{"compound": "(111) cubic magnesium stannide surface", "system": "15.6 Å film", "method": "PBEsol+D3(BJ)", "remark": "doubtful: it includes the strain energy of another functional's geometry", "surface energy [J/m^2]": 0.74}
{"compound": "VSb2", "space_group": "I4/mcm", "system": "(101) surface, 4.2 Å film", "method": "GGA-PBEsol", "surface energy [J/m^2]": 0.95}
{"compound": "(010) B2 Co1 Fe1 surface", "space_group": "No. 26", "system": "11.8 Å film", "method": "GGA-PBEsol", "remark": "doubtful: it includes the strain energy of another functional's geometry", "surface energy [J/m^2]": 3.78}
{"compound": "(010) As1 Ga1 In2 P2 surface", "space_group": "No. 44", "system": "12.3 Å film", "method": "vdW-DF-C09", "remark": "doubtful: it includes the strain energy of another functional's geometry", "surface energy [J/m^2]": 0.85}